Relaxed structures from a DFT study of SiMe4 adsorbed on hydroxylated β-Ga2O3(010), with 5.8 terminal OH and 5.8 bridging OH per nm²

They can include metastable forms and reference structures, such as a clean host or a free molecule. Learned potentials proposed many of the starting structures, and made any amorphous part.

A slab (C4Ga48H44O88Si), relaxed in r2SCAN+rVV10 with the first 64 atoms held:
185
Lattice="11.595 0 0 -2.9132 11.8541 0 0 0 33" pbc="T T F"
H 0.086 2.013 5
H 5.877 2.017 5.003
H 3.481 5.823 5.08
H 9.279 5.826 5.08
H 0.776 6.104 5.14
H 6.575 6.106 5.142
H 3.143 9.469 5.338
H 8.938 9.467 5.337
O 2.661 6.245 5.365
O 8.458 6.245 5.366
O -0.102 5.953 5.536
O 5.697 5.956 5.538
O 2.764 10.25 5.752
O 8.56 10.249 5.751
O -0.211 1.915 5.909
O 5.583 1.913 5.912
H -0.789 7.461 6.334
H 5.008 7.463 6.335
H 4.661 0.448 6.402
H 10.461 0.448 6.402
H -1.98 11.414 6.382
H 3.818 11.414 6.382
H 4.384 3.201 6.571
H 10.173 3.206 6.567
Ga 0.117 4.928 7.009
Ga 5.914 4.929 7.009
Ga 2.827 6.977 6.999
Ga 8.624 6.977 7
O 1.466 0.061 7.066
O 7.263 0.061 7.067
O -1.32 7.886 7.054
O 4.476 7.888 7.054
O 1.3 11.826 7.138
O 7.098 11.827 7.137
O 1.547 3.789 7.156
O 7.344 3.789 7.156
O 4.306 3.982 7.152
O 10.102 3.982 7.155
O 1.374 8.075 7.207
O 7.172 8.075 7.207
Ga 1.709 9.922 7.244
Ga 7.506 9.922 7.244
Ga 1.116 1.959 7.26
Ga 6.912 1.959 7.261
Ga 2.921 4.041 8.534
Ga 8.717 4.042 8.535
Ga 4.236 1.048 8.644
Ga 10.034 1.049 8.644
O 2.686 2.036 8.598
O 8.483 2.036 8.598
O 0.06 5.902 8.586
O 5.857 5.903 8.587
O 2.857 5.961 8.554
O 8.654 5.961 8.554
Ga -0.029 7.827 8.558
Ga 5.768 7.827 8.558
O 0.17 9.835 8.603
O 5.967 9.835 8.604
Ga -1.381 10.825 8.586
Ga 4.416 10.825 8.587
O 2.834 9.941 8.747
O 8.632 9.941 8.747
O 0.025 1.931 8.768
O 5.823 1.93 8.769
O 4.151 3.977 10.047
O 9.947 3.979 10.047
O -1.294 7.881 10.038
O 4.504 7.88 10.038
O 1.542 3.846 10.132
O 7.339 3.848 10.133
Ga -0.035 4.837 10.067
Ga 5.762 4.839 10.07
Ga 2.897 7.003 10.072
Ga 8.695 7.003 10.072
O 1.331 8.015 10.14
O 7.127 8.015 10.139
O 4.276 0.048 10.188
O 10.072 0.05 10.189
Ga 1.329 1.868 10.22
Ga 7.127 1.868 10.221
Ga 1.55 9.993 10.214
Ga 7.347 9.994 10.212
O -1.401 11.813 10.158
O 4.395 11.814 10.159
Ga 2.986 4.04 11.562
Ga 8.781 4.043 11.561
O 0.049 5.903 11.566
O 5.846 5.903 11.571
O 2.813 5.956 11.587
O 8.611 5.961 11.59
Ga -0.128 7.82 11.563
Ga 5.67 7.82 11.562
O 0.09 9.801 11.648
O 5.887 9.801 11.648
Ga 4.355 1.064 11.733
Ga 10.15 1.065 11.735
O 0.173 1.92 11.743
O 5.97 1.924 11.745
O 2.778 2.059 11.66
O 8.572 2.061 11.66
O 2.706 9.944 11.749
O 8.503 9.942 11.746
Ga -1.479 10.814 11.715
Ga 4.319 10.815 11.716
O 4.295 4.012 13.005
O 10.09 4.006 12.996
O -1.415 7.846 13.017
O 4.378 7.842 13.011
Ga 0.083 4.891 13.083
Ga 5.881 4.901 13.096
Ga 2.795 6.951 13.132
Ga 8.595 6.96 13.134
O 1.638 3.907 13.165
O 7.434 3.914 13.175
O 1.244 7.945 13.162
O 7.037 7.943 13.162
Ga 1.441 9.959 13.234
Ga 7.236 9.959 13.23
O 4.263 0.033 13.255
O 10.06 0.033 13.256
Ga 1.409 1.896 13.26
Ga 7.207 1.9 13.26
O -1.436 11.827 13.267
O 4.359 11.831 13.267
Ga 3.21 3.995 14.516
Ga 9.016 3.993 14.516
Ga -0.298 7.846 14.526
Ga 5.485 7.855 14.525
O 0.021 1.967 14.643
O 5.818 1.966 14.649
O 2.781 2.167 14.639
O 8.58 2.165 14.633
O 0.106 5.948 14.605
O 5.901 5.959 14.627
O 0.038 9.693 14.583
O 5.83 9.696 14.579
O 2.847 5.881 14.668
O 8.656 5.89 14.671
O 2.734 9.899 14.75
O 8.537 9.878 14.73
Ga 4.207 1.025 14.82
Ga 10.007 1.023 14.825
Ga -1.41 10.796 14.81
Ga 4.389 10.806 14.812
H -0.032 2.738 15.238
H 5.76 2.747 15.23
H -0.352 5.451 15.326
H 5.431 5.466 15.343
H 3.374 6.405 15.348
H 9.195 6.395 15.351
H 2.198 10.326 15.462
H 8.004 10.266 15.463
O 10.34 4.038 15.863
O 4.533 4.055 15.874
O -1.351 7.516 16.021
O 4.373 7.537 15.985
H 3.926 8.317 16.326
O 1.509 11.846 16.285
O 7.321 11.847 16.288
H -1.786 8.293 16.385
O -1.258 11.515 16.45
O 4.558 11.52 16.454
H 7.371 7.958 16.563
H 0.827 0.07 16.732
H 6.654 0.091 16.741
H 0.633 11.689 16.68
H 6.448 11.691 16.69
H 4.235 4.009 16.787
H 10.002 4.111 16.761
H 7.763 5.096 17.154
C 7.3 8.311 17.597
H 6.436 8.977 17.661
H 8.191 8.914 17.8
H 9.224 5.81 17.863
H 4.976 6.097 17.957
C 8.215 5.451 18.086
H 8.279 4.609 18.78
Si 7.18 6.856 18.78
C 5.409 6.277 18.943
H 4.789 7.033 19.431
H 5.347 5.361 19.536
H 8.9 7.649 20.387
C 7.848 7.359 20.453
H 7.296 8.211 20.858
H 7.773 6.543 21.176

A slab (C4Ga48H44O88Si), relaxed in r2SCAN+rVV10 with the first 64 atoms held:
185
Lattice="11.595 0 0 -2.9132 11.8541 0 0 0 33" pbc="T T F"
H 0.086 2.013 5
H 5.877 2.017 5.003
H 3.481 5.823 5.08
H 9.279 5.826 5.08
H 0.776 6.104 5.14
H 6.575 6.106 5.142
H 3.143 9.469 5.338
H 8.938 9.467 5.337
O 2.661 6.245 5.365
O 8.458 6.245 5.366
O -0.102 5.953 5.536
O 5.697 5.956 5.538
O 2.764 10.25 5.752
O 8.56 10.249 5.751
O -0.211 1.915 5.909
O 5.583 1.913 5.912
H -0.789 7.461 6.334
H 5.008 7.463 6.335
H 4.661 0.448 6.402
H 10.461 0.448 6.402
H -1.98 11.414 6.382
H 3.818 11.414 6.382
H 4.384 3.201 6.571
H 10.173 3.206 6.567
Ga 0.117 4.928 7.009
Ga 5.914 4.929 7.009
Ga 2.827 6.977 6.999
Ga 8.624 6.977 7
O 1.466 0.061 7.066
O 7.263 0.061 7.067
O -1.32 7.886 7.054
O 4.476 7.888 7.054
O 1.3 11.826 7.138
O 7.098 11.827 7.137
O 1.547 3.789 7.156
O 7.344 3.789 7.156
O 4.306 3.982 7.152
O 10.102 3.982 7.155
O 1.374 8.075 7.207
O 7.172 8.075 7.207
Ga 1.709 9.922 7.244
Ga 7.506 9.922 7.244
Ga 1.116 1.959 7.26
Ga 6.912 1.959 7.261
Ga 2.921 4.041 8.534
Ga 8.717 4.042 8.535
Ga 4.236 1.048 8.644
Ga 10.034 1.049 8.644
O 2.686 2.036 8.598
O 8.483 2.036 8.598
O 0.06 5.902 8.586
O 5.857 5.903 8.587
O 2.857 5.961 8.554
O 8.654 5.961 8.554
Ga -0.029 7.827 8.558
Ga 5.768 7.827 8.558
O 0.17 9.835 8.603
O 5.967 9.835 8.604
Ga -1.381 10.825 8.586
Ga 4.416 10.825 8.587
O 2.834 9.941 8.747
O 8.632 9.941 8.747
O 0.025 1.931 8.768
O 5.823 1.93 8.769
O 4.15 3.978 10.047
O 9.947 3.978 10.048
O -1.293 7.879 10.04
O 4.504 7.88 10.04
O 1.541 3.847 10.133
O 7.338 3.847 10.134
Ga -0.036 4.838 10.069
Ga 5.762 4.838 10.068
Ga 2.897 7.001 10.074
Ga 8.695 7.003 10.072
O 1.331 8.014 10.139
O 7.127 8.014 10.139
O 4.275 0.048 10.188
O 10.073 0.048 10.187
Ga 1.329 1.868 10.22
Ga 7.127 1.868 10.222
Ga 1.55 9.992 10.213
Ga 7.347 9.993 10.212
O -1.401 11.814 10.157
O 4.396 11.813 10.159
Ga 2.983 4.041 11.56
Ga 8.782 4.041 11.563
O 0.048 5.901 11.57
O 5.846 5.902 11.569
O 2.814 5.959 11.594
O 8.611 5.959 11.59
Ga -0.125 7.818 11.564
Ga 5.67 7.82 11.565
O 0.092 9.8 11.647
O 5.887 9.8 11.648
Ga 4.353 1.064 11.732
Ga 10.15 1.065 11.73
O 0.172 1.922 11.743
O 5.969 1.922 11.745
O 2.775 2.06 11.659
O 8.572 2.06 11.661
O 2.708 9.94 11.747
O 8.505 9.94 11.744
Ga -1.478 10.812 11.713
Ga 4.32 10.815 11.716
O 4.29 4.006 12.999
O 10.088 4.003 13.002
O -1.413 7.848 13.017
O 4.383 7.845 13.021
Ga 0.078 4.893 13.09
Ga 5.878 4.891 13.086
Ga 2.8 6.956 13.139
Ga 8.598 6.96 13.131
O 10.06 0.029 13.248
O 1.634 3.909 13.174
O 7.432 3.907 13.175
O 1.245 7.942 13.162
O 7.042 7.946 13.159
Ga 1.443 9.954 13.231
Ga 7.241 9.957 13.23
O 4.263 0.028 13.25
Ga 1.406 1.894 13.261
Ga 7.204 1.896 13.264
O -1.438 11.826 13.265
O 4.359 11.828 13.269
Ga 3.203 3.991 14.512
Ga 9.008 3.993 14.52
Ga -0.302 7.848 14.531
Ga 5.501 7.851 14.53
O 0.02 1.963 14.647
O 2.781 2.16 14.634
O 8.579 2.161 14.642
O 0.107 5.953 14.613
O 5.905 5.956 14.603
O 0.042 9.693 14.585
O 5.838 9.696 14.583
O 5.817 1.967 14.651
O 2.859 5.887 14.678
O 8.665 5.888 14.661
O 2.739 9.885 14.74
O 8.537 9.887 14.738
Ga 4.209 1.019 14.815
Ga 10.008 1.017 14.813
Ga -1.407 10.796 14.808
Ga 4.389 10.797 14.812
H -0.069 2.76 15.206
H 5.714 2.777 15.19
H -0.343 5.471 15.347
H 5.466 5.477 15.343
H 3.394 6.386 15.362
H 9.18 6.394 15.356
H 2.203 10.299 15.459
H 8.003 10.31 15.455
O 4.536 4.043 15.851
O 10.34 4.039 15.861
O -1.358 7.522 16.024
O 4.459 7.517 16.03
O 1.522 11.846 16.284
O 7.321 11.825 16.269
H -1.749 8.305 16.423
H 4.072 8.297 16.438
O -1.238 11.527 16.442
O 4.546 11.528 16.448
H 7.215 4.438 16.582
H 0.857 0.098 16.726
H 6.625 0.065 16.738
H 0.646 11.69 16.683
H 6.453 11.666 16.679
H 4.282 3.872 16.761
H 10.029 3.892 16.76
H 8.692 1.962 17.499
C 7.319 4.856 17.589
H 8.248 5.434 17.618
H 5.563 2.079 17.73
H 6.494 5.562 17.714
C 8.734 2.336 18.526
C 5.691 2.524 18.721
H 9.699 2.828 18.681
H 4.826 3.163 18.924
Si 7.294 3.483 18.866
H 8.718 1.461 19.181
H 5.655 1.704 19.443
C 7.435 4.216 20.581
H 8.358 4.789 20.693
H 6.601 4.888 20.794
H 7.435 3.436 21.346

A slab (C4Ga48H44O88Si), relaxed in r2SCAN+rVV10 with the first 64 atoms held:
185
Lattice="11.595 0 0 -2.9132 11.8541 0 0 0 33" pbc="T T F"
H 0.086 2.013 5
H 5.877 2.017 5.003
H 3.481 5.823 5.08
H 9.279 5.826 5.08
H 0.776 6.104 5.14
H 6.575 6.106 5.142
H 3.143 9.469 5.338
H 8.938 9.467 5.337
O 2.661 6.245 5.365
O 8.458 6.245 5.366
O -0.102 5.953 5.536
O 5.697 5.956 5.538
O 2.764 10.25 5.752
O 8.56 10.249 5.751
O -0.211 1.915 5.909
O 5.583 1.913 5.912
H -0.789 7.461 6.334
H 5.008 7.463 6.335
H 4.661 0.448 6.402
H 10.461 0.448 6.402
H -1.98 11.414 6.382
H 3.818 11.414 6.382
H 4.384 3.201 6.571
H 10.173 3.206 6.567
Ga 0.117 4.928 7.009
Ga 5.914 4.929 7.009
Ga 2.827 6.977 6.999
Ga 8.624 6.977 7
O 1.466 0.061 7.066
O 7.263 0.061 7.067
O -1.32 7.886 7.054
O 4.476 7.888 7.054
O 1.3 11.826 7.138
O 7.098 11.827 7.137
O 1.547 3.789 7.156
O 7.344 3.789 7.156
O 4.306 3.982 7.152
O 10.102 3.982 7.155
O 1.374 8.075 7.207
O 7.172 8.075 7.207
Ga 1.709 9.922 7.244
Ga 7.506 9.922 7.244
Ga 1.116 1.959 7.26
Ga 6.912 1.959 7.261
Ga 2.921 4.041 8.534
Ga 8.717 4.042 8.535
Ga 4.236 1.048 8.644
Ga 10.034 1.049 8.644
O 2.686 2.036 8.598
O 8.483 2.036 8.598
O 0.06 5.902 8.586
O 5.857 5.903 8.587
O 2.857 5.961 8.554
O 8.654 5.961 8.554
Ga -0.029 7.827 8.558
Ga 5.768 7.827 8.558
O 0.17 9.835 8.603
O 5.967 9.835 8.604
Ga -1.381 10.825 8.586
Ga 4.416 10.825 8.587
O 2.834 9.941 8.747
O 8.632 9.941 8.747
O 0.025 1.931 8.768
O 5.823 1.93 8.769
O 4.151 3.977 10.046
O 9.947 3.98 10.049
O -1.294 7.879 10.039
O 4.505 7.88 10.04
O 1.541 3.846 10.132
O 7.339 3.848 10.134
Ga -0.035 4.837 10.067
Ga 5.762 4.838 10.069
Ga 2.898 7.002 10.072
Ga 8.694 7.001 10.074
O 1.331 8.014 10.139
O 7.128 8.014 10.139
O 4.277 0.048 10.188
O 10.072 0.049 10.189
Ga 1.329 1.867 10.22
Ga 7.128 1.869 10.221
Ga 1.55 9.992 10.213
Ga 7.347 9.993 10.212
O -1.401 11.813 10.157
O 4.396 11.814 10.159
Ga 2.985 4.039 11.559
Ga 8.78 4.044 11.564
O 0.05 5.901 11.568
O 5.846 5.902 11.57
O 2.815 5.957 11.589
O 8.612 5.962 11.596
Ga -0.127 7.818 11.562
Ga 5.672 7.819 11.566
O 0.092 9.798 11.647
O 5.888 9.8 11.649
Ga 4.355 1.065 11.731
Ga 10.149 1.065 11.735
O 0.171 1.922 11.742
O 5.971 1.924 11.744
O 2.777 2.058 11.657
O 8.572 2.062 11.661
O 2.708 9.941 11.747
O 8.505 9.94 11.744
Ga -1.477 10.811 11.713
Ga 4.32 10.814 11.716
O 4.293 4.007 12.999
O 10.085 4.008 13.005
O -1.408 7.842 13.02
O 4.383 7.843 13.019
Ga 0.081 4.886 13.083
Ga 5.878 4.897 13.092
Ga 2.802 6.95 13.135
Ga 8.599 6.963 13.14
O 1.638 3.905 13.164
O 7.433 3.914 13.179
O 1.251 7.943 13.163
O 7.04 7.943 13.162
Ga 1.447 9.961 13.232
Ga 7.237 9.959 13.227
O 4.266 0.032 13.25
O 10.06 0.033 13.256
Ga 1.408 1.892 13.257
Ga 7.206 1.897 13.263
O -1.437 11.825 13.265
O 4.361 11.828 13.267
Ga 3.205 3.989 14.51
Ga 9.006 3.993 14.522
Ga -0.278 7.848 14.521
Ga 5.493 7.852 14.534
O 0.016 1.972 14.638
O 5.819 1.961 14.649
O 2.777 2.16 14.633
O 8.579 2.163 14.635
O 0.11 5.942 14.603
O 5.903 5.958 14.617
O 0.046 9.698 14.577
O 5.836 9.694 14.584
O 2.854 5.88 14.672
O 8.658 5.897 14.684
O 2.739 9.896 14.75
O 8.543 9.873 14.716
Ga 4.208 1.022 14.817
Ga 10.007 1.021 14.826
Ga -1.408 10.792 14.806
Ga 4.393 10.803 14.813
H -0.029 2.741 15.234
H 5.745 2.751 15.217
H -0.343 5.465 15.337
H 5.453 5.461 15.342
H 3.388 6.393 15.352
H 9.204 6.391 15.359
H 8.013 10.239 15.46
H 2.202 10.323 15.462
O 4.538 4.033 15.848
O 10.313 4.051 15.886
O -1.302 7.518 16.027
O 4.401 7.528 16.009
O 10.244 0.001 16.294
H 3.944 8.308 16.338
O 1.506 11.843 16.282
O 4.564 11.527 16.45
H -1.654 8.293 16.474
O -1.265 11.501 16.452
H 7.733 8.066 16.58
H 0.816 0.048 16.732
H 6.662 0.104 16.734
H 0.63 11.684 16.677
H 6.459 11.69 16.696
H 4.273 3.987 16.77
H 9.999 4.023 16.794
H 7.15 5.181 17.037
C 7.463 8.368 17.597
H 6.444 8.762 17.562
H 5.646 5.758 17.746
H 8.123 9.193 17.886
C 6.673 5.465 17.981
H 9.882 6.228 18.12
H 6.648 4.586 18.629
Si 7.577 6.906 18.767
C 9.363 6.426 19.062
H -1.681 7.225 19.566
H 9.428 5.535 19.692
H 5.714 7.6 20.256
C 6.767 7.345 20.395
H 7.256 8.204 20.861
H 6.818 6.513 21.102

A slab (C4Ga48H44O88Si), relaxed in r2SCAN+rVV10 with the first 64 atoms held:
185
Lattice="11.595 0 0 -2.9132 11.8541 0 0 0 33" pbc="T T F"
H 0.086 2.013 5
H 5.877 2.017 5.003
H 3.481 5.823 5.08
H 9.279 5.826 5.08
H 0.776 6.104 5.14
H 6.575 6.106 5.142
H 3.143 9.469 5.338
H 8.938 9.467 5.337
O 2.661 6.245 5.365
O 8.458 6.245 5.366
O -0.102 5.953 5.536
O 5.697 5.956 5.538
O 2.764 10.25 5.752
O 8.56 10.249 5.751
O -0.211 1.915 5.909
O 5.583 1.913 5.912
H -0.789 7.461 6.334
H 5.008 7.463 6.335
H 4.661 0.448 6.402
H 10.461 0.448 6.402
H -1.98 11.414 6.382
H 3.818 11.414 6.382
H 4.384 3.201 6.571
H 10.173 3.206 6.567
Ga 0.117 4.928 7.009
Ga 5.914 4.929 7.009
Ga 2.827 6.977 6.999
Ga 8.624 6.977 7
O 1.466 0.061 7.066
O 7.263 0.061 7.067
O -1.32 7.886 7.054
O 4.476 7.888 7.054
O 1.3 11.826 7.138
O 7.098 11.827 7.137
O 1.547 3.789 7.156
O 7.344 3.789 7.156
O 4.306 3.982 7.152
O 10.102 3.982 7.155
O 1.374 8.075 7.207
O 7.172 8.075 7.207
Ga 1.709 9.922 7.244
Ga 7.506 9.922 7.244
Ga 1.116 1.959 7.26
Ga 6.912 1.959 7.261
Ga 2.921 4.041 8.534
Ga 8.717 4.042 8.535
Ga 4.236 1.048 8.644
Ga 10.034 1.049 8.644
O 2.686 2.036 8.598
O 8.483 2.036 8.598
O 0.06 5.902 8.586
O 5.857 5.903 8.587
O 2.857 5.961 8.554
O 8.654 5.961 8.554
Ga -0.029 7.827 8.558
Ga 5.768 7.827 8.558
O 0.17 9.835 8.603
O 5.967 9.835 8.604
Ga -1.381 10.825 8.586
Ga 4.416 10.825 8.587
O 2.834 9.941 8.747
O 8.632 9.941 8.747
O 0.025 1.931 8.768
O 5.823 1.93 8.769
O 9.948 3.979 10.047
O -1.292 7.888 10.038
O 4.507 7.877 10.042
O 1.541 3.848 10.134
O 7.339 3.849 10.132
O 4.151 3.982 10.051
Ga -0.035 4.838 10.069
Ga 5.763 4.844 10.078
Ga 2.896 7.005 10.067
Ga 8.699 7.006 10.069
O 1.33 8.019 10.137
O 7.128 8.01 10.142
O 10.073 0.045 10.187
O 4.277 0.051 10.19
Ga 1.33 1.87 10.22
Ga 7.127 1.87 10.216
Ga 1.547 9.996 10.212
Ga 7.346 9.989 10.215
O -1.404 11.815 10.156
O 4.396 11.814 10.157
Ga 2.986 4.045 11.568
Ga 8.781 4.048 11.561
O 0.044 5.909 11.565
O 5.847 5.891 11.593
O 2.81 5.962 11.582
O 8.618 5.966 11.587
Ga -0.127 7.828 11.564
Ga 5.674 7.808 11.569
O 0.09 9.813 11.646
Ga 4.352 1.067 11.734
Ga 10.155 1.058 11.733
O 0.174 1.918 11.744
O 5.969 1.93 11.744
O 2.776 2.062 11.655
O 8.576 2.055 11.653
O 5.893 9.791 11.65
O 2.704 9.947 11.747
Ga -1.484 10.814 11.712
Ga 4.324 10.802 11.706
O 8.502 9.936 11.751
O 4.276 4.01 13.021
O 10.091 4.002 12.997
O -1.42 7.862 13.016
O 4.383 7.851 13.015
Ga 0.078 4.897 13.082
Ga 5.875 4.87 13.117
Ga 2.789 6.978 13.111
Ga 8.599 6.959 13.132
O 1.235 7.964 13.146
Ga 7.23 1.889 13.229
O 1.627 3.909 13.172
O 7.451 3.917 13.158
O 7.038 7.934 13.181
Ga 1.439 9.977 13.231
Ga 7.24 9.951 13.242
O 10.065 0.025 13.254
O 4.284 0.056 13.27
Ga 1.416 1.895 13.259
O -1.432 11.827 13.262
O 4.378 11.819 13.251
Ga 3.18 4.016 14.533
Ga 9.011 3.99 14.516
Ga 5.486 7.834 14.536
Ga -0.299 7.861 14.522
O 5.847 2.044 14.629
O 2.793 2.167 14.617
O 8.582 2.156 14.626
O 2.808 5.926 14.642
O 0.092 5.966 14.595
O 0.047 9.705 14.59
O 5.835 9.686 14.597
O 0.032 1.95 14.654
O 5.872 5.925 14.651
O 8.661 5.891 14.67
O 2.74 9.891 14.744
Ga 10.012 1.018 14.818
Ga 4.242 1.077 14.828
O 8.542 9.901 14.753
Ga -1.399 10.813 14.813
Ga 4.393 10.802 14.801
H -0.049 2.745 15.216
H -0.354 5.462 15.318
H 3.34 6.436 15.322
H 9.197 6.4 15.347
H 5.36 5.443 15.351
H 6.271 2.245 15.474
H 2.204 10.323 15.451
H 8.006 10.31 15.474
O 10.368 4.034 15.835
O 4.313 4.146 16.009
O -1.351 7.533 16.021
O 4.372 7.541 16.001
O 4.486 0.04 16.29
H 7.374 4.401 16.319
H 3.926 8.333 16.315
O 7.295 11.845 16.289
H -1.747 8.313 16.42
O -1.2 11.545 16.443
O 4.498 11.625 16.4
H 0.919 0.158 16.726
H 0.698 11.741 16.691
H 6.422 11.698 16.693
H 3.614 11.828 16.738
H 10.076 4.068 16.751
H 3.884 4.508 16.79
H 7.622 7.193 17
C 7.33 3.971 17.327
H 7.97 3.086 17.38
H 6.294 3.646 17.46
H 6.062 6.944 17.78
H 10.123 5.856 17.942
C 7.141 6.95 17.953
Si 7.77 5.307 18.584
H 7.365 7.76 18.652
C 9.629 5.412 18.812
H 10.079 4.437 19.024
H 9.863 6.059 19.662
H 5.886 4.821 20.129
C 6.973 4.871 20.219
H 7.319 3.9 20.582
H 7.209 5.613 20.985
